DFT results

| Formula | Space group | Functional | S-wave velocity of the polycrystalline material [km/s] | Debye temperature ΘD from the average sound velocity [K] |
|---|---|---|---|---|
| Ir1 Pt1 Ru1 V1 | Pmmm | PBEsol | 3.575 | 493.1 |
| In2ZnZrN4 | Pm | PBEsol | 2.770 | 379.9 |